Simulation summary

formula, space group, system, method, remark, ¹H principal hyperfine coupling constant (smallest in magnitude) [MHz], ¹H principal hyperfine coupling constant (intermediate in magnitude) [MHz], largest-magnitude principal value of the ¹H hyperfine tensor [MHz]
C, Fd-3m, "S on C's site next to interstitial H, charge 0, spin 1/2, about Cs symmetry, nucleus: H with 1 S at 1.28 Å, part of the defect, 1.28 Å from the atom with the most spin", HSE, -, 3.77, -11.3, -14.3
anatase TiO2, -, "Y substitutional on Ti complexed with H in an interstitial position, charge +1, spin 1/2, about Cs symmetry, nucleus: H with 1 O at 0.97 Å, part of the defect, 4.98 Å from the atom with the most spin", HSE, "a lower, rearranged state exists", -0.52, -0.63, 1.12
zircon-type HfSiO4, -, "Si antisite on the Hf site complexed with H in an interstitial position, charge 0, spin 1/2, about C1 symmetry, nucleus: H with 1 O at 0.98 Å, part of the defect, 2.31 Å from the atom with the most spin", HSE, this charge is never the stable one, 15.7, -18.5, -26.2